Within r2SCAN with HSE06 band edges, Rh at the Ta position (Rh_Ta) in B-tantalum pentoxide (remark: such peaks were too low in GaN) is found to have an emission peak if radiative (electron capture at charge -1) of 1.88 eV.

One impact of a neutral 15 eV Ar atom on fluorinated monoclinic HfO2(-111) with 18.3 × 10¹⁴ F atoms/cm² (incident along the normal, on a line that passes 1.14 Å from F 1.0 Å above the top and 1.30 Å from Hf 0.5 Å below the top, slab at 0 K) was studied in r2SCAN (remark: not checked against measurements; one trajectory, not a mean; too near zero to tell its sign), where its lasting energy change (of the relaxed slab and whatever left it, at rest, over the untouched slab and the free projectile) equals -0.02 eV.

Within r2SCAN+rVV10 on rescaled rev-vdW-DF2 geometries, inward diffusion of O at the Si-terminated MnP-type RhSi(011) surface (axes b < a < c, 1.3 O atoms/nm², from its most stable site up to 2.15 Å deep to that 2.15 to 4.3 Å deep) (remark: not checked against measurements) is found to have an overall barrier (without zero-point energy) of 0.39 eV.

Interstitial Na at the intrinsic stacking fault on (111) in InSb (space group F-43m) (charge +1, relative to its lowest site in the bulk on the polar fault's lower-energy side) was studied in HSE06 on r2SCAN geometries (VASP) (remark: not checked against measurements; uncertain by about 0.005 eV from the potential step across the fault), where its site energy (1.8 Å from the fault's middle towards the cation face, beside 3 Sb and 3 In) equals -0.215 eV.

the sublimation 1/2 In2(C7H8NO)2(Me)4(s) → InC9H14NO(g) (C7H8NO has SMILES CC([O-])c1ccccn1) (molecular crystal, space group P2/c, 2 formula units per primitive cell, hypothetical packing copied from the Ga analogue) was studied in PBE0-D4//rev-vdW-DF2 (remark: the same calculation in rev-vdW-DF2 missed its lab check on differences between like compounds), where its static sublimation energy (no vibrations) equals 144.8 kJ/mol and its sublimation enthalpy at 298 K (estimated as the static energy minus 2RT) equals 139.8 kJ/mol.

dissociation of adsorbed cyclo[CH(SiI)CHCHCHCH] into adsorbed Cp and adsorbed SiI on Ru/Si-terminated CsCl-type RuSi(110) was studied in rev-vdW-DF2, where its Si-C distance in the transition state (breaking bond) equals 2.55 Å, its magnitude of the transition state's imaginary frequency (rigid slab) equals 64 cm-1, its net Bader charge on the adsorbate in the transition state equals -0.28 e and its zero-point correction to the forward barrier equals -0.02 eV.

an O vacancy near the interface of La-doped HfO2/SiO2 on Si(001) (4.8 Å into the amorphous HfO2 from interface 2, the first interface of SiO2 with HfO2, total charge +1, reaction: H in the O vacancy → the vacancy + H on a nearby anion) was studied in HISS (remark: one path at one site in one model; the products have a lower arrangement; not checked against measurements), where its reverse barrier equals 0.77 eV and its reaction energy (final less initial state) equals 2.27 eV.

A surface Si atom (bonded to 4 Ni and Si, and to N of the adsorbate; level with the adsorbate-free surface's top heavy atom) beside intact adsorbed N2O on bare NiSi(010), in the setting Pnma, whose b is the shortest axis (coverage 0.89 per nm²) was studied in r2SCAN+rVV10 (remark: the thin slab distorts; the surface is metastable, as it has a lower form; at best metastable, as a reacted form is lower; a bond of the surface opens), where its shortest bond length Si-Ni equals 2.24 Å, its longest bond length Si-Ni equals 2.49 Å, its bond length Si-Si equals 2.50 Å and its bond length Si-N (to the adsorbate) equals 1.86 Å.

H2O adsorbed on a full inhibitor layer of butanal (bound by butanal → C4H7O* + ½ H2; 4.0 per nm²) on bare tungsten(110) (1.48 nm² cell) was studied in r2SCAN+rVV10, where its shortest distance from the molecule's O to the surface's W equals 2.19 Å, its shortest distance from the molecule's H to the surface's O equals 1.48 Å, its elongation of the molecule's most stretched O-H bond on adsorption equals 6 % and its net Bader charge of the adsorbed molecule equals 0.02 e.

Within PBEsol + harmonic transition-state theory on rescaled r2SCAN geometries and vibrations, migration of the O interstitial in hafnium (Hf) (space group P63/mmc, hexagonal) (in the fastest direction, nearly isotropic, under 1 bar of O2, as if the solution stayed dilute and no compound formed) (remark: the same calculation in r2SCAN missed its lab check on diffusivities; beyond the dilute limit, so only a formal value) is found to have a log10 of the permeability in atoms/(m s) (100 °C) of 64.9, a log10 of the permeability in atoms/(m s) (400 °C) of 44.0 and a log10 of the permeability in atoms/(m s) (800 °C) of 34.3.

Within PBE0-D3(BJ)/SMD//B3LYP-D4, the H3O⁺-promoted hydrolysis of the Si–N bond of the Si3N4 model cluster SiF3-NHSiH3 in water (3 further explicit waters, etchant at 1 mol/L, associative path) (remark: this method missed its lab check; probably too high, as the hydronium must stay beside the bond; ωB97M-V's Si-N barriers are far below those from measured etch rates) is found to have a Gibbs energy barrier at 25 °C (largest rise from the reactants or any minimum reached first) of 54.7 kJ/mol and a log10 of the Eyring rate per bond in s⁻¹ (25 °C, 1 mol/L of etchant) of 3.2.

Within rev-vdW-DF2, the ring-opening step cyclo[C(C)CCC(C)CHCH]* -> CCCHCHC(C)CC* on the Ru(10-15) surface (remark: this method missed its lab check) is found to have an activation barrier from the adsorbed reactant of 1.17 eV.